Calculated properties

Crystal  Space group  Case  Functional  Minimum Ga–Ga separation [Å]
W9Ga2Si16  P1  close pair  DFT-PBE  2.561
In3Al5GaN9  P3  far configuration  DFT-PBE  5.970